## LiKSTe4 [I-4]
DFT-PBEsol results
remark: doubtful: it relaxed to a cell whose proportions differ from the given one's by over 8%
volume: 34 Å³ per atom

## Cd₂Zn₃Se₃Te₂ [R3m, no. 160], (112̄0) in-plane biaxial strain of +1%
Stillinger-Weber (force field) results
volume: 27 Å³ per atom

## HfZr₂Rh₆Ga₃ [Immm, no. 71], at a pressure of 5 GPa
DFT-PBEsol results
volume: 15 Å³ per atom

## YGe₂TaO₈ [I4̄m2, no. 119]
PET-OMat-S (machine-learned potential) results
volume: 12 Å³ per atom